{"compound": "Sc-Zr-Ti compound Sc2Zr4Ti", "space_group": "No. 160", "method": "r2SCAN", "V_zz at the Ti nucleus [×10²¹ V/m²]": 2.02, "titanium electric field gradient (EFG) asymmetry parameter": 0.00, "Ti quadrupolar coupling magnitude [MHz]": 12.1, "max. NQR freq. (Ti) [MHz]": 2.59}
{"compound": "La-Pt-In compound LaPtIn6", "space_group": "No. 123", "method": "r2SCAN", "V_zz at the La nucleus [×10²¹ V/m²]": 7.05, "lanthanum electric field gradient (EFG) asymmetry parameter": 0.00, "La quadrupolar coupling magnitude [MHz]": 35.1, "max. NQR freq. (La) [MHz]": 7.52}
{"compound": "SrYAuSe3 (strontium yttrium gold selenide)", "space_group": "No. 63", "method": "r²SCAN+rVV10", "V_zz at the Sr nucleus [×10²¹ V/m²]": -1.77, "strontium electric field gradient (EFG) asymmetry parameter": 0.86, "Sr quadrupolar coupling magnitude [MHz]": 13.1, "max. NQR freq. (Sr) [MHz]": 2.04, "V_zz at the Y nucleus [×10²¹ V/m²]": 2.70, "yttrium electric field gradient (EFG) asymmetry parameter": 0.40}
{"compound": "Sc3Zr3FeSb2 (scandium zirconium iron antimonide)", "space_group": "No. 189", "method": "r2SCAN", "V_zz at the Sc nucleus [×10²¹ V/m²]": -2.84, "scandium electric field gradient (EFG) asymmetry parameter": 0.45, "Sc quadrupolar coupling magnitude [MHz]": 15.1, "max. NQR freq. (Sc) [MHz]": 3.17, "V_zz at the Zr nucleus [×10²¹ V/m²]": 2.94, "zirconium electric field gradient (EFG) asymmetry parameter": 0.04}
{"compound": "La-Ni-In compound La4NiIn", "space_group": "No. 11", "method": "r2SCAN", "V_zz at the Ni nucleus [×10²¹ V/m²]": 6.19, "nickel electric field gradient (EFG) asymmetry parameter": 0.50, "Ni quadrupolar coupling magnitude [MHz]": 24.2, "max. NQR freq. (Ni) [MHz]": 12.6, "V_zz at the In nucleus [×10²¹ V/m²]": -2.28, "indium electric field gradient (EFG) asymmetry parameter": 0.58}
{"compound": "TiNbGe2As2", "space_group": "No. 99", "method": "r2SCAN", "V_zz at the Ti nucleus [×10²¹ V/m²]": -1.76, "titanium electric field gradient (EFG) asymmetry parameter": 0.00, "Ti quadrupolar coupling magnitude [MHz]": 10.5, "max. NQR freq. (Ti) [MHz]": 2.25, "V_zz at the Nb nucleus [×10²¹ V/m²]": -4.33, "niobium electric field gradient (EFG) asymmetry parameter": 0.00}
{"compound": "C8H8O3S", "space_group": "No. 14", "method": "r²SCAN+rVV10", "V_zz at the S nucleus [×10²¹ V/m²]": -1.92, "sulfur electric field gradient (EFG) asymmetry parameter": 0.17, "S quadrupolar coupling magnitude [MHz]": 3.23, "max. NQR freq. (S) [MHz]": 1.62}
{"compound": "Zr-Ta compound ZrTa5", "space_group": "No. 65", "method": "r2SCAN", "V_zz at the Zr nucleus [×10²¹ V/m²]": 3.70, "zirconium electric field gradient (EFG) asymmetry parameter": 0.80, "Zr quadrupolar coupling magnitude [MHz]": 15.8, "max. NQR freq. (Zr) [MHz]": 4.31}